Computed values

At the DFT (r2SCAN) level, CrMnRhGe (F-43m) shows an energy of formation of -0.35 eV/atom.
According to r2SCAN+rVV10, Tl3YSc2Te6 (C2/m) has an energy of formation of -1.13 eV/atom.
At the DFT (r2SCAN) level, Sr4SnSi3 (Pmm2) shows an energy of formation of -0.58 eV/atom.
According to DFT (r2SCAN), Pd4Zn5Al (C2/m) has an energy of formation of -0.53 eV/atom.
At the r2SCAN+rVV10 level, VS2Br2 (C2/m) shows an energy of formation of -0.82 eV/atom.
According to DFT (r2SCAN), BaPdPtAs2 (I4/mmm) has an energy of formation of -0.89 eV/atom.
At the DFT (r2SCAN) level, Rh4InGa3 (I4/mmm) shows an energy of formation of -0.64 eV/atom.
According to DFT (r2SCAN), Hf6CoTe2 (P-62m) has an energy of formation of -0.47 eV/atom.
At the DFT (r2SCAN) level, Mg6PtZn (I4/mmm) shows an energy of formation of -0.28 eV/atom.
According to DFT (r2SCAN), La2Cu3ZnGa4 (P-4m2) has an energy of formation of -0.51 eV/atom.
At the DFT (r2SCAN) level, Ca4Ag (I-42d) shows an energy of formation of -0.09 eV/atom.
At the DFT (r2SCAN) level, Sc3Ni2Ge3 (Cmcm) shows an energy of formation of -0.86 eV/atom.